First-principles data

formula	space group	system	theory	result
La2Rh3Bi2	Pmmn	-	r2SCAN+rVV10, with independent particles	extinction coefficient k of the film at 365 nm 2.22; thin-film refractive index (n) at λ = 365 nm 2.71
Ac3Fe2O9	P-3m1	-	r2SCAN+U	atomic volume 13 Å^3/atom
(0 1 0)-oriented Sr2TmTaO6 surface	P21/c	-	r2SCAN	γ_surf 1.4 J m-2
La2ZnO4	Pnma	-	r2SCAN+rVV10	atomic volume 17 Å^3/atom
YInS3	Pnma	-	r2SCAN, harmonic	lowest zone-centre optical mode frequency calculated with r2SCAN (negative if imaginary) -42 cm-1; r2SCAN maximum zone-center phonon frequency without the nonanalytic correction 332 cm-1; lowest wavenumber of the cell-doubling phonons calculated with r2SCAN (negative if imaginary) -39 cm-1; r²SCAN minimum phonon frequency (negative if imaginary, otherwise set to 0) -42 cm-1; maximum phonon frequency (r2SCAN) 357 cm-1
KNdTe2	R-3m	-	r2SCAN+rVV10	κ_L along a at 300 K (BTE, r2SCAN) 3.44 W/mK; κ_L along b at 300 K (r2SCAN, phonon BTE) 3.44 W/mK; phonon thermal conductivity along the c axis at 300 K from r2SCAN Boltzmann transport calculations 1.81 W/mK; phonon mean free path at 50% cumulative lattice thermal conductivity at 300 K (BTE, r2SCAN) 20.2 nm; mean κ_lat at 300 K with no phonon–isotope scattering (r2SCAN phonon BTE) 2.96 W/mK; τ_4ph⁻¹/τ_tot⁻¹ for heat-carrying modes (r2SCAN-BTE, T = 300 K) 12.2 %
Lu3AlO6	R-3	-	HSE06	calculated electronic band gap 6.1 eV
Zr6Tc5Au	P-3m1	(11-20) surface	r2SCAN	γ_surf 2.2 J m-2